Simulation summary

bare TiN(100), (2,4-dimethylpentadienyl)(ethylcyclopentadienyl)ruthenium adsorbed on a full inhibitor layer of 3-hexyne (bound by hexyne → C6H9* + ½ H2; 2.8 per nm²), 1.78 nm² cell / r2SCAN+rVV10 (remark: not checked against measurements) / molecular E_ads, negative for exothermic adsorption: -0.85 eV
wurtzite Ga0.75Sc0.25N with B on 16.7% of the cation sites, stress-free, one quasi-random Ga28Sc12B8N48 cell, uniform polarization reversal through the layered hexagonal structure / r2SCAN+rVV10 / spontaneous polarization Ps (half the switched charge along c): 123.3 μC/cm² / mean anion displacement relative to the cations: 1.126 Å / average effective charge carried by an anion during switching: -3.01 e
4H-SiC, Co interstitial (Co_i), 4H polytype, charge 0, spin 1/2, about Cs symmetry, nucleus: C with 4 Si at 1.82 to 1.99 Å and 1 Co at 1.98 Å, 1.98 Å from the atom with the most spin, mean of 2 alike / HSE06 (remark: this charge is never the stable one) / A(¹³C) principal value (smallest in magnitude): 0.30 MHz / A(¹³C) principal value (second largest in magnitude): -5.58 MHz / largest-magnitude principal value of the ¹³C hyperfine tensor: 13.5 MHz / core polarisation term of the ¹³C isotropic HFCC: -6.72 MHz
zincblende Si0.5Ge0.5, vacancy–B complex (V_Si–B_Ge), ordered compound, not a random alloy, M_tot(q = 0) = 1 μB, M_tot(q = -1) = 2 μB / HSE06 (remark: the spin is unsure; such values missed their lab check) / FWHM at 0 K of the luminescence from electron capture by a centre of charge 0: 0.10 eV / emission bandwidth at 0 K for hole capture by a center of charge -1: 0.06 eV
a shorted capacitor of wurtzite Al0.67Sc0.33N (0001) between Pt(111) electrodes, 10 cation planes thick, ordered alloy with zigzag chains of the rarer cation, fcc Pt strained to fit the film, abrupt single-domain model / PBEsol with a finer k-mesh on r2SCAN+rVV10 geometries (remark: the same calculation in HSE06 missed its lab check) / Φn (P pointing away from the interface): 1.55 eV / EC − EF at the interface that the polarisation points towards: 1.85 eV / Schottky barrier for holes ΦBp (P away from the contact): 1.29 eV / hole barrier Φh at the interface with positive bound polarization charge: 0.99 eV
asymmetric 48.9° grain boundary (1 -4 0)/(-10 -2 7) (Σ51) in fcc Ir / LAK + Landauer transport (remark: the same calculation in r2SCAN missed its lab check; a form of nearly equal energy has another resistance) / specific resistance (resistance × area): 0.741 fΩ m² / electron reflection coefficient R (mean), (1 -4 0) side incidence: 59.9 % / electron reflection coefficient R (mean), (-10 -2 7) side incidence: 59.5 % / Landauer conductance per unit cross-sectional area: 0.8051 ×10¹⁵ S/m²
diamond cubic Si (space group Fd-3m), vacancy of Si next to interstitial F, charge 0, spin 1/2, about Cs symmetry, nucleus: Si with 3 Si at 2.32 to 2.33 Å, with the most spin / r2SCAN on HSE06 geometries / Voronoi spin population of the atom: 0.542 electrons
aqueous cleavage of the Ge-Ge bond of GeH2(GeH3)-GeH3 (a cluster model of germanium) by acid hydrolysis with H3O⁺, 3 extra explicit H2O, [etchant] = 1 M, direct route, no adduct / ωB97M-V/SMD//B3LYP-D4 (remark: this method missed its lab check; ωB97M-V's barriers for Ge and SiGe are far above those from measured etch rates) / Gibbs energy of activation at 25 °C taken as the largest increase from the reactants or any preceding minimum: 192.7 kJ/mol / log10 of the Eyring rate constant per bond (s⁻¹) at 25 °C and 1 M etchant: -21.0 / base-10 logarithm of the second-order rate constant per bond in L/(mol·s) from the Eyring equation at 25 °C and infinite dilution: -21.0